DFT results

AgBa2Ge4Mg3 (No. 115) was studied in r²SCAN, where its states at the Fermi level per eV per atom of its element (Ba 5d) equals 0.29, its states at the Fermi level per eV per atom of its element (Ag 4d) equals 0.15, its states at the Fermi level per eV per atom of its element (Ge 4s) equals 0.032 and its states at the Fermi level per eV per atom of its element (Ge 4p) equals 0.66.
Within r²SCAN+rVV10, BiCa3N (No. 194) is found to have a mean electron mass of 0.19 m_e.
Within r²SCAN+rVV10 shifted to the HSE06 gap, RbTlTeSe4 (Cm) is found to have a calculated onset above band gap of 0.22 eV, an onset of direct absorption at 10 per μm of 1.74 eV, a direct absorption at 589 nm of 15 per μm and an efficiency of an ideal solar cell 0.5 μm thick by direct absorption of 25.8 %.
Within r²SCAN, CoCu4Sc5 (No. 123) is found to have a volume of 16.7 Å³/atom.
Within HSE, CdF6Pd (No. 148) is found to have a calculated band gap of 4.08 eV.
As2HfSc (No. 166) was studied in r²SCAN, where its nearest neighbours (Hf–As) equals 2.71 Å and its nearest neighbours (Sc–As) equals 2.72 Å.
Fe2Hf2In (No. 65) was studied in r²SCAN, where its states at Fermi level with spin-orbit coupling equals 0.63 per eV per atom.
Within r²SCAN, BiHLaLi (No. 129) is found to have a field gradient Vzz (Li) of -0.037 ×10²¹ V/m², a field gradient's asymmetry (Li) of 0.00, a quadrupole coupling size (Li) of 0.035 MHz, a highest NQR line (Li) of 0.018 MHz, a field gradient Vzz (La) of 6.80 ×10²¹ V/m² and a field gradient's asymmetry (La) of 0.00.